DFT results

compound	system	functional	remark	lowest-energy removal cost among the sites examined, any ligands taken off the surface [eV]
initially bare GaAs(110), after adsorbing 5.9 H per nm²	removal of one surface atom as GaH(g), 1.35 nm² cell	rev-vdW-DF2//r2SCAN+rVV10	not checked against measurements; an upper bound	3.05
(10-10) surface of GaN, capped with one OH per top-layer Ga and one H per top-layer N, in which 6.1 OH per nm² have been replaced by Cl	removal of one surface atom as GaCl3(g), in-plane supercell area: 0.99 nm2	HSE06//r2SCAN+rVV10	not checked against measurements; an upper bound	5.20
Ge(100) slab with Cl surface coverage of 7.8 atoms per square nanometre, built from the bare p(2×2) surface with buckled dimers	removal of one surface atom as GeCl3(g), in-plane supercell area: 1.28 nm2	r2SCAN+rVV10	not checked against measurements; a rebuilt layer, which a real surface needn't reach; an upper bound	2.52
Ru(10-10) surface carrying 8.7 adsorbed bromine atoms per nm², with no termination before adsorption	removal of one surface atom as Ru(g), in-plane supercell area: 0.92 nm2	rev-vdW-DF2//r2SCAN+rVV10	not checked against measurements; an upper bound; its electronic state is in doubt; r2SCAN+rVV10's magnetism here may be an artefact	7.82
initially clean SrO-terminated tetragonal SrTiO3(001) slab with 2.5 HCl per square nanometre adsorbed	removal of one surface atom as SrCl2(g), in-plane supercell area: 1.21 nm2	HSE06//r2SCAN+rVV10	not checked against measurements; an upper bound	3.69
initially bare Ir(100), after adsorbing 20.4 Cl per nm²	removal of one surface atom as IrCl3(g), 1.18 nm² cell	rev-vdW-DF2//r2SCAN+rVV10	not checked against measurements; a rebuilt layer, which a real surface needn't reach; an upper bound; r2SCAN+rVV10's magnetism here may be an artefact	2.43
rearranged form of fluorinated monoclinic HfO2(-111), with F, after adsorbing 6.1 HF per nm²	removal of one surface atom as HfF4(g), 1.31 nm² cell	rev-vdW-DF2//r2SCAN+rVV10	not checked against measurements; a rebuilt layer, which a real surface needn't reach; an upper bound	2.04
HCl/hydroxylated m-ZrO2(001), θ(HCl) = 1.9 nm⁻², bridging OH before adsorption 7.5 nm⁻²	removal of one surface atom as H2O(g), in-plane supercell area: 1.07 nm2	RPBE//r2SCAN+rVV10	not checked against measurements; an upper bound	0.51
S-adsorbed ZrN(100) (θ = 19.1 S/nm², initially adsorbate-free surface)	removal of one surface atom as Zr(g), in-plane supercell area: 0.84 nm2	rev-vdW-DF2//r2SCAN+rVV10	not checked against measurements; a rebuilt layer, which a real surface needn't reach; an upper bound; its electronic state is in doubt; the slab may be too thin	11.52
initially bare Rh(111), after adsorbing 1.3 Br per nm²	removal of one surface atom as Rh(g), 0.75 nm² cell	RPBE//r2SCAN+rVV10	not checked against measurements; an upper bound; its electronic state is in doubt; r2SCAN+rVV10's magnetism here may be an artefact	5.97
initially pristine α-MoO3(010) with HF adsorbed at 10.8 nm⁻²	removal of one surface atom as H2O(g), in-plane supercell area: 1.29 nm2	RPBE//r2SCAN+rVV10	not checked against measurements; a rebuilt layer, which a real surface needn't reach; an upper bound; the slab may be too thin	0.52
rearranged form of fluorinated wurtzite ZnO(10-10), with F, after adsorbing 1.5 HF per nm²	removal of one surface atom as ZnF2(g), 1.34 nm² cell	RPBE//r2SCAN+rVV10	not checked against measurements; a rebuilt layer, which a real surface needn't reach; an upper bound	1.40
W(110) surface carrying 14.2 adsorbed nitrogen atoms per nm², with no termination before adsorption	removal of one surface atom as W(g), in-plane supercell area: 0.85 nm2	r2SCAN+rVV10	not checked against measurements; a rebuilt layer, which a real surface needn't reach; an upper bound	9.28
Cu(100) surface carrying 7.9 adsorbed fluorine atoms per nm², with no termination before adsorption	removal of one surface atom as CuF(g), in-plane supercell area: 1.01 nm2	r2SCAN+rVV10	not checked against measurements; an upper bound	3.89
restructured amorphous SiO2 surface bearing free OH groups following uptake of 0.7 HF per nm²	removal of one surface atom as H2O(g), in-plane supercell area: 1.45 nm2	HSE06//r2SCAN+rVV10	not checked against measurements; a rebuilt layer, which a real surface needn't reach; an upper bound; one patch of a glass that a learned potential made	4.88
O-substituted NbN(100) (2.6 N per nm² replaced, starting from the bare surface)	removal of one surface atom as NO(g), in-plane supercell area: 0.78 nm2	rev-vdW-DF2//r2SCAN+rVV10	not checked against measurements; a rebuilt layer, which a real surface needn't reach; an upper bound	7.16
initially bare NiSi(010), in the setting Pnma, whose b is the shortest axis, after adsorbing 0.9 S per nm²	removal of one surface atom as SiS(g), 1.13 nm² cell	r2SCAN+rVV10	not checked against measurements; a rebuilt layer, which a real surface needn't reach; an upper bound; the starting surface has a lower form	4.75
H-saturated Si(111) (one H bonded to each top Si atom) after 3.5 H per nm² has been adsorbed	removal of one surface atom as SiH3(g), in-plane supercell area: 1.15 nm2	rev-vdW-DF2//r2SCAN+rVV10	not checked against measurements; a rebuilt layer, which a real surface needn't reach; an upper bound	3.06
rearranged form of fluorinated β-Ga2O3(010), with terminal F and bridging F, after replacing 0.7 O per nm² by 2 F each	removal of one surface atom as GaF3(g), 1.37 nm² cell	rev-vdW-DF2//r2SCAN+rVV10	not checked against measurements; a rebuilt layer, which a real surface needn't reach; an upper bound	3.75
F-for-H exchanged 4H-SiC(000-1) (12.2 per nm²) starting from one H on every top C	removal of one surface atom as SiF(g), in-plane supercell area: 0.98 nm2	HSE06//r2SCAN+rVV10	not checked against measurements; a rebuilt layer, which a real surface needn't reach; an upper bound; on the hexagonally stacked one of this polytype's two terraces	7.51
initially bare rutile GeO2(110), after adsorbing 5.6 HCl per nm²	removal of one surface atom as H2O(g), 1.07 nm² cell	r2SCAN+rVV10	not checked against measurements; an upper bound; sensitive to the slab's thickness	1.01
Cl-adsorbed β-Si3N4(0001) (rearranged, initially bare, 5.3 atoms/nm²)	removal of one surface atom as SiCl4(g), in-plane supercell area: 1.50 nm2	RPBE//r2SCAN+rVV10	not checked against measurements; a rebuilt layer, which a real surface needn't reach; an upper bound	5.49
initially bare bixbyite-type Y2O3(111) after O → 2 Br exchange at 3.1 O sites per nm²	removal of one surface atom as YBr3(g), in-plane supercell area: 1.94 nm2	rev-vdW-DF2//r2SCAN+rVV10	not checked against measurements; a rebuilt layer, which a real surface needn't reach; an upper bound	6.81
F-adsorbed InP(110) (θ = 16.3 F/nm², initially adsorbate-free surface)	removal of one surface atom as PF3(g), in-plane supercell area: 1.47 nm2	rev-vdW-DF2//r2SCAN+rVV10	not checked against measurements; a rebuilt layer, which a real surface needn't reach; an upper bound	0.90